In4IrSc5 (P4/mmm, no. 123), -1% (001) biaxial strain | LDA (VWN) | density of states within about 0.2 eV of the Fermi level: 0.905 states/eV per atom
InPdZrMg (F-43m, no. 216) | r²SCAN | volume: 19.3 Å³/atom